{"compound": "surface reaction CHCHN_ads → C2H2_ads + N_ads on CoSi2(110), Co/Si termination", "method": "rev-vdW-DF2", "C–N distance in the transition state, breaking bond [Å]": 2.08, "modulus of the imaginary harmonic frequency of the transition structure on a rigid slab [cm^-1]": 206, "net charge on the adsorbate at the saddle point (Bader partitioning) [e]": -2.78, "ZPE(TS) − ZPE(reactant state) [eV]": -0.06}